[r²SCAN+rVV10] bare AlN(10-10), etch step *NH2 + *NH → *N + NH3(g) (NH3 forming from NH2 and a neighbouring NH; once the site has reacted with 3 HBr), 0.93 nm² cell (remark: not checked against measurements; a better way to the gas may need less): desorption energy of the gaseous product = 1.59 eV
[RPBE//r²SCAN+rVV10] SiO2(101) surface in the α-cristobalite phase with a silanol number of 4.9 OH/nm² (single silanols), etch step (*NH)2(*O)SiF + HF(g) + HF(g) → (*NH)2SiF2 + *OH + HF(g) (HF breaking the Si-O back bond, with a second HF as the proton's relay; NH in place of two of the site's O neighbours), 1.63 nm² cell (remark: not checked against measurements; a better way to the gas may need less): desorption energy of the gaseous product = 0.21 eV
[HSE06-D3(BJ)//r²SCAN+rVV10] pristine (001) facet of monoclinic-phase ZrO2, etch step *OH + *OH → *O + H2O(g) (H2O forming from OH and a neighbouring OH; once the site has reacted with 2 HCl), 1.07 nm² cell (remark: not checked against measurements; the product is barely a minimum; the surface is metastable, as it has a lower form): desorption energy of the gaseous product = 0.48 eV
[r²SCAN+rVV10] Ge(110), with one H on each top Ge atom, etch step (*Ge)(*GeH)2Ge• + Br2(g) → (*Ge)(*GeH)2GeBr + Br(g) (the dangling bond taking Br from Br2), 1.36 nm² cell (remark: not checked against measurements): desorption energy of the gaseous product = 0.66 eV
[r²SCAN+rVV10] (110) CuCl, ligand transfer Cl* + HI → I* + HCl, which hands I to a top Cu atom (originally bonded to 3 Cl), 1.60 nm² cell (remark: not checked against measurements; includes a rearrangement after desorption; the whole slab distorted, so it may not be the real surface): desorption energy of the gaseous product = -0.16 eV
[HSE06-D3(BJ)//r²SCAN+rVV10] (100) face of ZnCl2 in the δ phase, ligand transfer Cl* + Sn(acac)2 → acac* + SnCl(acac), which hands acac to a top Zn atom (originally bonded to 4 Cl), 1.82 nm² cell (remark: not checked against measurements; includes a rearrangement after desorption; the product has a lower form): desorption energy of the gaseous product = 0.08 eV
[r²SCAN+rVV10] (0001)-oriented β-Si3N4 covered by OH and NH species at respective areal densities of 6.0 and 6.0 per nm², etch step (*N)2Si(OH)2 + H2O(g) + H2O(g) → (*N)Si(OH)3 + *NH + H2O(g) (H2O breaking the Si-N back bond, with a second H2O as the proton's relay; once the site has reacted with 1 H2O; the site also has a dative bond to *NH2), 1.50 nm² cell (remark: not checked against measurements; a better way to the gas may need less; includes the relief of any strain from the step before; the surface is metastable, as it has a lower form): desorption energy of the gaseous product = 0.49 eV
[rev-vdW-DF2//r²SCAN+rVV10] hydrogen-passivated Si(100)-2×1 surface with one hydrogen atom on each dimer atom, etch step (*Si)2(*SiH)SiH + Br(g) → (*Si)2(*SiH)Si• + HBr(g) (Br• taking H), 1.18 nm² cell (remark: not checked against measurements; the product is barely a minimum): desorption energy of the gaseous product = 0.35 eV
[rev-vdW-DF2//r²SCAN+rVV10] hydroxylated α-Al2O3(0001), with 15.3 bridging OH per nm², reaction O-Ta(NtBu)(NEt2)2* + H2O → O-Ta(NtBu)(NEt2)(OH)* + HNEt2 (co-reactant's ligand exchange; following O-H* + Ta(NtBu)(NEt2)3 → O-Ta(NtBu)(NEt2)2* + HNEt2; the grafted Ta is bonded to one O and two OH of the surface), 1.37 nm² cell (remark: not checked against measurements; includes a rearrangement after desorption): desorption energy of the gaseous product = -0.30 eV
[r²SCAN+rVV10] fluorinated w-ZnO(10-10) (11.9 F/nm²), ligand transfer F* + SiHCl3 → Cl* + SiHFCl2, which hands Cl to a top Zn atom (originally bonded to 4 F and 1 O), 1.34 nm² cell (remark: not checked against measurements; includes a rearrangement after desorption; the by-product is still bonded; the ligand ends on another atom; the surface is metastable, as it has a lower form): desorption energy of the gaseous product = -0.73 eV
[ωB97M-V//r²SCAN+rVV10] fluorinated β-Ga2O3(010), with 11.6 F per nm², ligand transfer F* + SiF3Cl → Cl* + SiF4, which hands Cl to a top Ga atom (originally bonded to 3 F and 2 O), 1.37 nm² cell (remark: not checked against measurements; includes a rearrangement after desorption; the ligand ends on another atom; the surface is metastable, as it has a lower form): desorption energy of the gaseous product = -0.29 eV
[r²SCAN+rVV10] (10-10) surface of ruthenium carrying 1.1 Cl per nm² on the terrace, etch step *RuCl3 + *Cl → RuCl4(g) (the Ru is an adatom, and takes Cl from the terrace), 0.92 nm² cell (remark: not checked against measurements; a structure isn't fully relaxed; its electronic state is in doubt; r2SCAN+rVV10's magnetism here may be an artefact; the open-shell product is less sure): desorption energy of the gaseous product = 7.94 eV
[r²SCAN+rVV10] bare (110) facet of RuO2, etch step *Ru + *OH + HCl(g) → *Ru-Cl + H2O(g) (HCl turning OH into H2O; once the site has reacted with 1 HCl), 1.18 nm² cell (remark: not checked against measurements; a better way to the gas may need less; r2SCAN+rVV10's magnetism here may be an artefact): desorption energy of the gaseous product = 2.48 eV
[r²SCAN+rVV10] hydroxylated m-HfO2 ((-111)) with surface densities of 2.3 terminal OH, 2.3 bridging OH and 2.3 H2O per nm², reaction O-H* + Ti(OiPr)4 → O-Ti(OiPr)3* + iPrOH (first ligand exchange), 1.31 nm² cell (remark: not checked against measurements; includes a rearrangement after desorption): desorption energy of the gaseous product = -0.01 eV
[rev-vdW-DF2//r²SCAN+rVV10] amorphous AlOF, ligand transfer F* + SOCl2 → Cl* + SOFCl, which hands Cl to a top Al atom (originally bonded to 4 F and 2 O), 1.39 nm² cell (remark: not checked against measurements; includes a rearrangement after desorption; one site of one small amorphous model; the starting site has a lower form): desorption energy of the gaseous product = -0.22 eV
[rev-vdW-DF2//r²SCAN+rVV10] Ta(110) with 0.8 F per nm² on its terrace, etch step *TaF3 + *F → TaF4(g) (the Ta is an adatom, and takes F from the terrace), 1.23 nm² cell (remark: not checked against measurements; the open-shell product is less sure): desorption energy of the gaseous product = 3.37 eV